Calculated properties

With HSE06 on r2SCAN geometries, we obtain for an O atom (bonded to 2 In, 1 Ga and 1 Zn; 3.10 Å from the defect) at an O vacancy (charge +2; the missing O was bonded to 1 In, 1 Ga and 1 Zn; nearest metals Zn at 2.4 Å, In at 2.5 Å, Ga at 2.7 Å, Zn at 3.0 Å and In at 3.2 Å) in low-density a-InGaZnO₄ model with ρ = 5.53 g·cm⁻³ (remark: such values missed their lab check; a learned potential made the glass) a quadrupole coupling C_Q of ¹⁷O of -2.95 MHz.